When K4AgAuBi2 (C2/m) is calculated with SevenNet-0 (machine-learned potential), the volume is 36.0 Å³/atom.
When MgLi2 (Fd-3m) (+2% biaxial strain in the (001) plane) is calculated with SevenNet-0 (machine-learned potential) (remark: without LO-TO splitting), the top optical phonon is 448 cm-1.